Computed values

Task: estimate the TASK on r²SCAN geometries result for GaN (P63mc) with Zn on 6.25% of the Ga sites (2.7×10²¹ cm⁻³) (periodic array of neutral dopants, at the undoped r2SCAN lattice, no spin-orbit coupling) (remark: not checked against measurements).
Answer: Fermi energy below the valence band edge for jellium doping of the pure host to the same hole density 0.273 eV

Task: estimate the LAK on r²SCAN geometries result for InAs (F-43m) with Be on 1.56% of the In sites (2.8×10²⁰ cm⁻³) (periodic array of neutral dopants, at the undoped r2SCAN+rVV10 lattice, no spin-orbit coupling) (remark: not checked against measurements).
Answer: hole Fermi energy measured down from the top of the valence band 0.108 eV and E_C − E_F 0.704 eV

Q: What does LAK on r²SCAN geometries give for Cd-doped InAs (F-43m, 5.6×10²⁰ cm⁻³, 3.12% of In sites substituted) (regular array of uncharged dopant atoms, r2SCAN+rVV10-optimized cell of the undoped host, spin-orbit effects omitted) (remark: not checked against measurements)?
A: The hole Fermi energy measured down from the top of the valence band is 0.168 eV and the E_C − E_F is 0.746 eV.

Task: estimate the TASK on r²SCAN geometries result for In-doped SiGe (F-43m, 7.3×10²⁰ cm⁻³, 3.12% of Ge sites substituted) (ordered alloy supercell, periodic charge-neutral doping, pristine r2SCAN lattice constants, SOC not included) (remark: not checked against measurements).
Answer: hole Fermi energy measured down from the top of the valence band 0.306 eV and E_C − E_F 1.293 eV

Q: What does HSE06 on r²SCAN geometries give for Ge-doped InAs (F-43m, 6.6×10²⁰ cm⁻³, 3.7% of As sites substituted) (regular array of uncharged dopant atoms, r2SCAN+rVV10-optimized cell of the undoped host, spin-orbit effects omitted) (remark: not checked against measurements)?
A: The Fermi energy below the valence band edge for jellium doping of the pure host to the same hole density is 0.218 eV.

Task: estimate the LAK on r²SCAN geometries result for Si3Ge (P-4m2) with In on 1.04% of the Si sites (3.8×10²⁰ cm⁻³) (ordered alloy, periodic array of neutral dopants, site beside 2 Si and 2 Ge, at the undoped r2SCAN lattice, site symmetry mm2, no spin-orbit coupling) (remark: not checked against measurements; another form is close in energy, and other methods may prefer it).
Answer: Fermi energy below the valence band edge for jellium doping of the pure host to the same hole density 0.182 eV

Q: What does HSE06 on r²SCAN geometries give for crystalline GaAs (F-43m) containing 6.25 C_As impurities per hundred As sites (1.4×10²¹ cm⁻³) (periodic charge-neutral doping, pristine r2SCAN lattice constants, SOC not included) (remark: not checked against measurements)?
A: The E_VBM − E_F (pristine host, rigid bands, equal hole concentration) is 0.354 eV and the density of states at the Fermi energy for a rigid-band model of the pristine host with equal hole density is 6.2e+21 per eV per cm³.

Task: estimate the HSE06 on r²SCAN geometries result for Zn-doped GaAs (F-43m, 8.1×10²⁰ cm⁻³, 3.7% of Ga sites substituted) (periodic charge-neutral doping, pristine r2SCAN lattice constants, SOC not included) (remark: not checked against measurements).
Answer: Fermi energy below the valence band edge for jellium doping of the pure host to the same hole density 0.264 eV